SiOCH model surface of methylated a-SiO2 (2.8 Si-CH3/nm², 1.4 OH/nm²), reaction C-H* + RuO4 → C-(RuO4·H)* at a full inhibitor layer of butyl(dimethylamino)dimethylsilane (bound by SiMe2(nBu)(NMe2) + H* → SiC6H15* + C2H7N; 0.7 per nm²), 1.45 nm² cell by r2SCAN+rVV10 (remark: not checked against measurements; one patch of a glass that a learned potential made; the slab may have a lower form) → transition-state energy (relative to the separated reactants) 0.87 eV, activation barrier (from the adsorbed state) 1.39 eV, shift of the transition-state energy by the inhibitor (inhibited less uninhibited surface, each at its best site) 0.09 eV, reaction energy (from the separated reactants to the adsorbed products) -0.81 eV
a-Si3N4 with an areal density of 4.3 per nm² for NH2 and 4.3 per nm² for NH, reaction RuO4 → RuO4* (in which the surface's Si-N bond parts) at a full inhibitor layer of pivalic acid (bound by tBuCOOH + NH2* → C5H9O2* + NH3; 3.4 per nm²), 1.16 nm² cell by r2SCAN+rVV10 (remark: not checked against measurements; a structure isn't fully relaxed; from a constrained structure, not a true saddle; its edge-sharing tetrahedra may be unusually reactive; one patch of a glass that a learned potential made; other bonds change too; the slab has a lower form) → transition-state energy (relative to the separated reactants) 3.50 eV, shift of the transition-state energy by the inhibitor (inhibited less uninhibited surface, each at its best site) 3.10 eV